α-cristobalite SiO2(101) surface with 4.9 single silanol groups per nm², band of the Hf-O stretch of OH bonded to Hf (mixed with the bend of OH bonded to Hf; the lower in wavenumber of 2 such; one mode per cell) at the reacting site before the step O-Hf(C5H5)(OH)2* + H2O → O-Hf(OH)3* + CpH (earlier: HfCp(NMe2)3 binds at O-H and loses NMe2 as HNMe2, then H2O replaces the grafted group's NMe2 with OH, releasing HNMe2 (twice)), 1.6 nm² per periodic cell | rev-vdW-DF2 | bond length averaged over the stretching bonds: 1.992 Å
chlorine substituting for oxygen in amorphous InGaZnO4 generated with a cooling rate of 270 K/ps, O site originally coordinated by three Zn at 1.89, 1.95 and 2.10 Å and one In at 2.17 Å | HISS (remark: a learned potential made the glass; not checked against measurements; one site in one model; includes a lasting rearrangement of the glass) | Fermi level, counted upwards from the conduction band minimum, at which the ion takes two electrons and parts into a neutral O vacancy and a distant ion (charge +1): 0.67 eV
hexagonal GaN, Mn–H complex (Mn_Ga–H_i), charge 0, spin 5/2, about C3v symmetry, nucleus: N with 1 H at 1.01 Å and 3 Ga at 1.95 Å, 2.92 Å from the atom with the most spin | r²SCAN on HSE06 geometries | ¹⁴N quadrupole coupling constant e²qQ/h: 1.74 MHz | net spin within the atom's Voronoi cell: 0.052 electrons
B4 ZnO, Cu–Na complex (Cu_Zn–Na_Zn), most favourable atomic arrangement for each defect charge | DFT-HSE06 (remark: not checked against measurements) | formation energy relative to the unstrained crystal at -1.5% hydrostatic volume strain, defect charge 0: 59 meV | formation energy relative to the unstrained crystal at +1.5% hydrostatic volume strain, defect charge 0: -62 meV | formation energy at -2% (001) biaxial strain relative to the unstrained crystal, q = 0: 59 meV | formation energy at +2% (001) biaxial strain relative to the unstrained crystal, q = 0: -137 meV | change in defect formation energy at -1% strain under uniaxial stress along [100] for charge state 0, most favorable orientation: -2 meV | change in defect formation energy at +1% strain under uniaxial stress along [100] for charge state 0, most favorable orientation: -28 meV
Ge dangling bond back-bonded to two Ge and one O near the Al2O3/Ge(001) interface, 0.9 Å into the Ge from interface 1, the upper (001) face of Ge against Al2O3, total charge -1, reaction: Ge-H + H in a bond of the channel → bare Ge + H2 | DFT-r2SCAN (remark: one path at one site in one model; the reactants have a lower arrangement; not checked against measurements) | energy of the initial state relative to the neutral dangling bond alone, H2 in the gas and an electron at the conduction edge of Ge: 0.81 eV
oxygen-vacancy–fluorine complex near the interface of an amorphous La2O3 film on amorphous HfO2, in the amorphous HfO2, 0.5 Å away from interface 1 | DFT-HSE06 (remark: one site in one model; a lower structure may be missing; not checked against measurements) | DFT reaction energy of passivation against F2 molecules, EF at mid-gap in amorphous La2O3 (negative values exothermic): -4.77 eV | reaction energy of passivation by HF with release of 1/2 H2, Fermi level at midgap of amorphous La2O3 (negative = exothermic): -1.86 eV
six-coordinate site of α-AlF3(01-12), reaction AlCl2* + F* + SiCl4(g) → AlCl3* + SiFCl3(g) at a top Al atom (originally bonded to 6 F), 1.92 nm² slab cell | ωB97M-V//r²SCAN+rVV10 (remark: not checked against measurements; a state may be metastable) | reaction energy of ligand uptake: 0.71 eV
Sb2Te3 in R-3m, tetradymite structure, uniaxial tension along [2-1-10], other stresses relaxed | rev-vdW-DF2 (remark: the same calculation in r2SCAN+rVV10 missed its lab check; in r2SCAN+rVV10 an instability sets in before the peak) | ideal strength in tension (first peak of the true stress vs. strain curve): 6.12 GPa
RhSi in Pnma, I interstitial, I_Si plus the kicked-out Si atom, p_I2 = 1 bar, competing compounds not considered | DFT-r2SCAN (remark: not checked against measurements; the lowest interstitial has a host atom off its site, which may take a high barrier to reach; the small cell strains the interstitial, raising its energy) | log10 of the equilibrium concentration of dissolved I in atoms per host atom at 100 °C: -86.0 | log10 of the equilibrium concentration of dissolved I in atoms per host atom at 400 °C: -49.8 | log10 of the equilibrium concentration of dissolved I in atoms per host atom at 800 °C: -33.0
Ir(111)-(2×2) with 0.25 ML of O in fcc sites, C atom (bonded to 3 H and Si; C-Si 1.91 Å) of intact adsorbed SiMe3(NHSiMe3), surface coverage 0.98 nm⁻² | r²SCAN ΔSCF on r²SCAN+rVV10 geometries (remark: not checked against measurements) | core-level C 1s binding-energy shift (relative to C bonded to 3 H and Si in gaseous SiMe3(NHSiMe3), 1.87 Å from its heavy neighbour, after adding the adsorbate-free surface's work function): -0.82 eV | initial-state part of the C 1s shift (relative to C bonded to 3 H and Si in gaseous SiMe3(NHSiMe3), 1.87 Å from its heavy neighbour, after adding the adsorbate-free surface's work function): 1.85 eV | final-state (screening) part of the C 1s shift (relative to C bonded to 3 H and Si in gaseous SiMe3(NHSiMe3), 1.87 Å from its heavy neighbour, after adding the adsorbate-free surface's work function): -2.67 eV
amorphous In-Ga-Zn oxide (In:Ga:Zn = 2:1:3), O atom (bonded to 2 In and 1 Zn; to 3 In and 1 Zn without the defect; 2.09 Å from the defect) at an O vacancy (charge +2; the missing O was bonded to 3 In and 1 Zn; nearest metals Zn at 2.1 Å, In at 2.2 Å, In at 2.4 Å, In at 2.6 Å and In at 3.5 Å) | LAK on r²SCAN geometries (remark: such values missed their lab check; a learned potential made the glass; includes a lasting rearrangement of the glass) | C_Q(¹⁷O): 5.42 MHz
zincblende GaAs, N–H complex (N_As–H_i), charge 0, C3v symmetry, local vibrational mode: the 2nd highest of 4, a bend or wag of H across its bond to N, 2-fold degenerate | RPBE at r²SCAN's lattice | harmonic mode frequency ω (64-site supercell, Brillouin zone sampled at one point): 920 cm⁻¹
diamond cubic Si in Fd-3m, Mg interstitial, charge +1, Td symmetry, atom: the defect's Mg, with 10 Si as neighbours | PBEsol at r²SCAN's lattice (remark: may depend on the cell's size and k-points) | highest local vibrational mode (LVM) frequency with only this atom allowed to move: 310 cm⁻¹
HfZrO4 in Pc, Y on Zr's site, polar orthorhombic phase, Hf and Zr in alternate (001) planes, charge 0, spin 1/2, about C1 symmetry, nucleus: Y with 7 O at 2.15 to 2.38 Å, part of the defect, 2.38 Å from the atom with the most spin | r²SCAN on HSE06 geometries (remark: a lower, rearranged state exists; the isotropic part lacks core polarization) | isotropic HFCC of ⁸⁹Y: 1.11 MHz | A_dip(⁸⁹Y) (A∥ = A_iso + 2A_dip): -0.55 MHz
amorphous InZnO_x (In/Zn = 5/1), In atom (bonded to 6 O; 3.09 Å from the defect) at interstitial H (charge +1; as a hydroxyl; nearest metals In at 2.6 Å, In at 2.6 Å, In at 2.6 Å, In at 2.8 Å and Zn at 2.8 Å) | LAK on r²SCAN geometries (remark: such values missed their lab check, which had only other elements; a learned potential made the glass; includes a lasting rearrangement of the glass) | ¹¹⁵In nuclear quadrupole coupling constant (C_Q): -150 MHz
monoclinic (P21/c) Hf0.5Zr0.5O2 with Sc on 6.25% of the cation sites and Cl on 3.12% of the anion sites, stress-free, one quasi-random Hf15Zr15Sc2O62Cl2 cell | r²SCAN+rVV10 | monoclinic angle β: 98.9 deg | cell volume normalized per cation site: 34.82 Å^3